DFT results

Compound; Symmetry; Method; Magnetization M [μ_B/atom]
LiMgCuGa; P63mc; r2SCAN meta-GGA; 0.00
Fe6Ta5GeSb4; No. 160; r2SCAN meta-GGA; 0.06
AlBO3; P21/c; r²SCANh; 0.00
BiSnRa4; No. 123; r2SCAN meta-GGA; 0.15
NaSrAu2Sb2; P-3m1; r2SCAN meta-GGA; 0.00
Mo4SrO8; No. 2; r2SCAN meta-GGA; 0.00
RuGe; No. 221; r2SCAN meta-GGA; 0.00
lithium peroxide (Li2O2); No. 187; r2SCAN meta-GGA; 0.00
1T-niobium disulfide; -; rev-vdW-DF2; 0.00
full-Heusler SnNi2Sc; -; r2SCAN meta-GGA; 0.00
Lu2Pb2O5; No. 115; r2SCAN meta-GGA; 0.00
LaPb4TlSe6; No. 141; r²SCAN+rVV10; 0.00
Ga7N6; R3m; r2SCAN meta-GGA; 0.00
Ba2SiO6Te; No. 19; HSE06 hybrid DFT; 0.00
cadmium orthosilicate (Cd2SiO4); No. 227; r2SCAN meta-GGA; 0.00
PdPtSe2; Pmmm; vdW-DF-cx; 0.00